Crystal  Symmetry  Theory  Remark  Formation enthalpy [eV per atom]
tetragonal Nb5TaSn2  P-4m2, no. 115  DFT-r2SCAN  -  -0.2
orthorhombic In2Ga2As2PSb  Cmm2, no. 35  r²SCAN+rVV10  doubtful: it includes the strain energy of another functional's geometry  -0.3
cubic K3SH  Pm-3m, no. 221  DFT-HSE06  -  -0.7
WNbC  P-3m1  DFT-PBEsol  -  -0.3
trigonal Ta2Ru  P-3m1, no. 164  SCAN  -  -0.4
trigonal InAl2P2Sb  P3m1, no. 156  PET-MAD-S 1.6 (machine-learned potential)  -  -0.4
hexagonal BaPt3B2  P6/mmm, no. 191  DFT (LDA)  doubtful: it includes the strain energy of another functional's geometry  -0.4
monoclinic CsLiZrBr4Cl2  C2, no. 5  rev-vdW-DF2  -  -1.9
tetragonal Ru2CuZn  P4mm, no. 99  OFR2  -  0.0
tetragonal MgPt5P  P4/mmm, no. 123  optB88-vdW  -  -0.6
orthorhombic MgCd3SeTe3  Pmm2, no. 25  DFT (LDA)  -  -0.5
hexagonal Hf5AlC2  P-6m2, no. 187  DFT-HSE06  doubtful: it includes the strain energy of another functional's geometry  -0.7
Cu2InGaS4  I-4  DFT-HSE06  doubtful: it includes the strain energy of another functional's geometry  -0.7
triclinic Al2IClBr4  P1, no. 1  r²SCAN+rVV10  doubtful: it includes the strain energy of another functional's geometry  -1.4
cubic Zr6InAl  Pm-3, no. 200  DFT-PBEsol  -  -0.3
BiSb3Se6  Pmn21  r²SCAN+D3(BJ)  -  -0.3
TaTiMo10  P-1  SOGGA  doubtful: it includes the strain energy of another functional's geometry  -0.1
PtCu2  P-62m  DFT-r2SCAN  -  -0.1
orthorhombic AlB2PAs2  Imm2, no. 44  SCAN  doubtful: it includes the strain energy of another functional's geometry  -0.2
rhombohedral InAl5N4Sb2  R3, no. 146  rev-vdW-DF2  doubtful: it includes the strain energy of another functional's geometry  -0.6
Pb2SeTe  P-6m2  DFT-r2SCAN  -  -0.5
orthorhombic Hf2AlSi2  Immm, no. 71  DFT-HSE06  -  -0.7
tetragonal ScGe2TaO8  I-4m2, no. 119  SCAN  -  -2.6
tetragonal Sr2MgCu  P4mm, no. 99  DFT-r2SCAN  -  0.1
trigonal Cd3Hg5S6Se2  P3m1, no. 156  SG4  -  -0.3
orthorhombic WZr3C4  Amm2, no. 38  DFT-r2SCAN  -  -0.3
In2Ga3P3Bi2  R3m  rMS-RPBEl  -  -0.1
trigonal CsNaAg2Te2  P-3m1, no. 164  SevenNet-0+D3(BJ) (machine-learned potential)  -  -0.6
tetragonal In2SiS  I-42d, no. 122  MS2  doubtful: it includes the strain energy of another functional's geometry  -0.1
tetragonal RbZn2AlS4  I-42m, no. 121  DFT-r2SCAN  -  -1.1
triclinic TaNbAgCl12  P1, no. 1  HSE06+D3(BJ)  -  -1.2
rhombohedral Ca2Pd3As  R-3m, no. 166  r²SCAN+rVV10  -  -0.8